First-principles data

germanium, substitutional Si (SiGe), charge state q = 0 | r2SCAN meta-GGA | distance from Si to Ge (the 4 nearest Ge) 2.42 Å | stretching force constant between Si and Ge (the 4 nearest Ge) 7.0 eV/Å²